First-principles data

B3C6P2N (P1) | PBE (remark: doubtful: it includes the strain energy of another functional's geometry) | BC2N–BC2P mixing energy (Pmm2 endmembers as reference): 103.3 meV/atom